First-principles data

1. Ge2STe (P21/m), (110) surface, 13.1 Å film: HSEsol+SOC electron affinity 4.04 eV
2. cubic OsBa2H6 (#225), (111) slab, 4.6 Å film: DFT-r2SCAN electron affinity 0.67 eV
3. YVO3 (Pnma), (001) surface, 5.2 Å film: HSE12s (remark: doubtful: this k-mesh is coarse for a metal) electron affinity 2.32 eV
4. PtHf3S8, neutral point defect V_S (site 4 of 4) in a sheet, 36-atom cell: HISS (remark: doubtful) electron affinity 4.77 eV
5. tetragonal ordered Ba0.5Sr0.5Te (#123), (110) slab, 10.2 Å film: DFT-r2SCAN electron affinity 2.35 eV
6. triclinic ZnSnO2 (#2), (001) slab, 4.4 Å film: HISS electron affinity 2.60 eV
7. PbO (P212121), (001) surface, 13.0 Å film: DFT-PBEsol electron affinity 3.06 eV
8. trigonal GaSiO3 (#162), (11-20) slab, 9.4 Å film: TASK electron affinity 2.73 eV